Computed values

Be on Al's site next to Mg on Al's site in wurtzite AlN (P63mc) (charge 0, spin 1, about C1 symmetry, nucleus: Al with 4 N at 1.87 to 1.92 Å, 3.79 Å from the atom with the most spin) was studied in HSE06 (remark: the isotropic part lacks core polarization), where its ²⁷Al isotropic hyperfine coupling constant equals -13.4 MHz and its b(²⁷Al) = (A∥ − A_iso)/2 equals 1.10 MHz.